Computed values

* HgCd2 [I4/mmm], (001) surface, 8.7 Å film: r²SCAN mean NN distance 2.885 Å, vertical distance between the film's topmost and bottommost nuclei 6.697 Å, minimum nearest-neighbour distance 2.878 Å
* monoclinic NOSc2 (110) [C2/c], 9.5-Å-thick slab: r²SCAN mean NN distance 2.109 Å, vertical distance between the film's topmost and bottommost nuclei 8.639 Å, minimum nearest-neighbour distance 2.000 Å
* tetragonal Fe2Na2OSe2 (100) [I4/mmm], 8.0-Å-thick slab: PBEsol mean NN distance 2.305 Å, vertical distance between the film's topmost and bottommost nuclei 6.265 Å, minimum nearest-neighbour distance 1.976 Å
* Au4Cu5Zn, (100) film, about 13 Å thick (on the ordered crystal's own axes), with Ag for the outermost Au: PBEsol mean NN distance 2.577 Å, z_max − z_min of the atomic positions 12.12 Å, substituent–host nearest-neighbor distance in the film 2.594 Å